At the PBE0 level, Zn2SbPI2 (space group Pm) (remark: doubtful: it includes the strain energy of another functional's geometry) shows an enthalpy of mixing ΔH_mix from the Cmcm end members ZnSbI and ZnPI of 7.674 meV per atom.